| formula | symmetry | functional | remark | formation energy referenced to the Immm phases of Cs3AgF4 and Rb3AgF4 [meV per atom] |
|---|---|---|---|---|
| AgCs2F4Rb | Immm, No. 71 | LDA (VWN) | doubtful: it includes the strain energy of another functional's geometry | 16.46 |